DFT results

Crystal	Space group	System	Theory	E_vac − E_F [eV]
Ti11Se4	C2/m	(001) surface, ending in Se over Ti	DFT (r2SCAN)	4.25
BaPdAuIn2	P4/nmm	(101) surface, ending in Au over In	DFT (r2SCAN)	4.08